Crystal & Symmetry & Case & Theory & Remark & Result \\
\hline
Pt₅Ag₃ & C2/m & magnesium-for-silver substitution (site 1 of 2), 1 in 9 & rev-vdW-DF2 & - & density of states N(E) averaged over approximately EF ± 0.4 eV 0.889 states/eV per atom \\
Ba2Au3Zn4Al & P-4m2 & - & MS-PBEl & - & density of states N(E) averaged over approximately EF ± 0.4 eV 0.485 states/eV per atom \\
Au₉CuIn₂ & P4/mmm & platinum-for-gold substitution (site 3 of 4), 1 in 18 & DFT-HSE06 & - & density of states N(E) averaged over approximately EF ± 0.4 eV 0.249 states/eV per atom \\
ordered Mg₀.₅Zn₂.₅Au & C2/m & - & HSE12s+SOC & - & density of states N(E) averaged over approximately EF ± 0.4 eV 0.238 states/eV per atom \\
Hf₂Nb₂C₃ & P-1 & neutral niobium self-interstitial, 35-atom cell & DFT-PBEsol & - & density of states N(E) averaged over approximately EF ± 0.4 eV 0.351 states/eV per atom \\
Hf₃Ta₂S₂Se₈ & P1 & bromine-for-selenium substitution (site 1 of 8), 1 in 16 & HISS & - & density of states N(E) averaged over approximately EF ± 0.4 eV 0.127 states/eV per atom \\
Zr₃TiSeTe₇ & P3m1 & - & r²SCAN+SOC & - & density of states N(E) averaged over approximately EF ± 0.4 eV 0.385 states/eV per atom \\
Zr₃Ti₂Ag & P4/mmm & - & WC & - & density of states N(E) averaged over approximately EF ± 0.4 eV 1.118 states/eV per atom \\
Sc2CuSi3 & Fmmm & Y substituting for Sc (next to 2 Cu and 10 Si), 1 in 12 & DFT-HSE06 & - & density of states N(E) averaged over approximately EF ± 0.4 eV 0.258 states/eV per atom \\
Sr₂LaMg₃Pd₆Hg₃ & F222 & - & DFT-HSE06 & - & density of states N(E) averaged over approximately EF ± 0.4 eV 0.354 states/eV per atom \\
RuSn₂ & I4/mcm & - & DFT-r2SCAN & - & density of states N(E) averaged over approximately EF ± 0.4 eV 0.615 states/eV per atom \\
Sr₂RuFeO₆ & C2/m & neutral iron-site vacancy, 40-atom cell & DFT-PBEsol & doubtful: the moment doesn't fit the electron count, so bands are partly filled on this k-mesh & density of states N(E) averaged over approximately EF ± 0.4 eV 0.478 states/eV per atom; DOS spin polarization near EF 8.19 %; net μ_spin per cell 11.85 μ_B; largest atomic spin magnetic moment 2.986 μ_B \\
Ba₂Au₃Ga₄Ge & P-4m2 & - & TASK & - & density of states N(E) averaged over approximately EF ± 0.4 eV 0.425 states/eV per atom \\
HfNb2MoO6 & R3 & - & SCAN+rVV10 & - & density of states N(E) averaged over approximately EF ± 0.4 eV 0.551 states/eV per atom \\
LaMn₃Ge₂ & P6₃/mmc & copper-for-manganese substitution (7-fold site), 4.17% Cu & DFT-r2SCAN & doubtful: the cells may be in different spin or electronic states, so their differences needn't come from the stated change & density of states N(E) averaged over approximately EF ± 0.4 eV 0.721 states/eV per atom; DOS spin polarization near EF -25.48 %; net μ_spin per cell 70.1 μ_B \\
LaZnSi & I-4m2 & neutral La vacancy (next to 8 Si and 4 Zn), 30-atom cell & DFT-HSE06 & - & density of states N(E) averaged over approximately EF ± 0.4 eV 0.414 states/eV per atom \\